## film of Pd (111) on fluorite-structured ThO2 (110)
r2SCAN+rVV10 with HSE06 band edges results
n-type barrier height: 3.63 eV

## Fm-3m ZrO2(111) on monolayer MoS2
r2SCAN+rVV10 results
remark: it rests on a soft mode; an idealized interface; this method failed its lab check
inverse interfacial capacitance density including ionic relaxation: 9.3 m²/F
relaxed-ion interfacial contribution to the equivalent oxide thickness: 3.2 Å

## P-3m1 Pr2O3(0001) on Pmc21 ScAlN2(010) [wurtzite (10-10)]
r2SCAN+rVV10 results
work of interfacial separation: 1.74 J/m^2
minimum atom–atom distance between film and substrate: 1.99 Å
interface dipole potential: 0.34 eV

## interface between HfPt3 and SiGe (100)
r2SCAN with HSE06 band edges results
remark: this method failed its lab check
n-type barrier height: 0.76 eV
p-type barrier height: 0.27 eV

## Fe3Mg in contact with amorphous HfSiO4
r2SCAN with HSE06 band edges results
remark: a learned potential made the glass; doubtful
p-type barrier height: 4.917 eV

## Ia-3 Dy2O3(110) on Fm-3m PbSe(110)
r2SCAN+rVV10 with HSE06 band edges results
remark: 4f levels left out
VBO (Dy2O3 relative to PbSe): -2.33 eV

## orthorhombic P (010)/tetragonal CuInSe2 (101) interface
r2SCAN+rVV10 with HSE06 band edges results
VBO (P relative to CuInSe2): 0.55 eV
CBO (P relative to CuInSe2): 0.20 eV

## face-centered cubic Al (100)/monoclinic Al2O3 (100) junction
r2SCAN+rVV10 results
minimum atom–atom distance between film and substrate: 2.98 Å
interface dipole potential: 0.78 eV

## tetragonal TiAlN2 (001) [rock salt (100)]/half-Heusler HoNiSb (100) junction
r2SCAN+rVV10 results
minimum atom–atom distance between film and substrate: 1.90 Å
interface dipole potential: -1.95 eV

## amorphous Sr0.6Zr0.4O1.02N0.25/GaN insulator-semiconductor interface
dielectric-dependent PBE0 results
remark: a learned potential made the glass
calculated gate dielectric bandgap: 3.816 eV

## cubic InAs (110)/cubic GaSb (110) interface
r2SCAN+rVV10 with dielectric-dependent hybrid r2SCAN band edges results
VBO (InAs relative to GaSb): -0.58 eV
experimental value: the interface of GaSb with InAs: valence band offset = 0.51 eV (in size)

## interface between YB2 and 6H-SiC (0001)
r2SCAN with HSE06 band edges results
remark: this method failed its lab check
n-type barrier height: 1.18 eV
p-type barrier height: 1.73 eV